According to LDA, Ti2Ta3Nb3 [Immm] has a density of states within about 0.2 eV of the Fermi level of 1.514 states/eV per atom.

At the r²SCAN level, the yttrium scandium silicide YSc2Si4 [Immm, #71] shows a lowest optical phonon at the zone centre (negative if imaginary) of 120.0 cm⁻¹.

According to mBJ, the magnesium zinc sulfide MgZn5S6 [C222, #21] (under uniaxial strain of -3% in the [001] direction) has a hole mass (harmonic mean over directions) of 0.652 m_e and a median energy of the optical transitions of 7.878 eV.

At the PBEsol level, ZrPd3Ge2Si2 [Pm] (on the lattice of ZrCo3Ge2Si2) shows a bulk modulus of 258 GPa.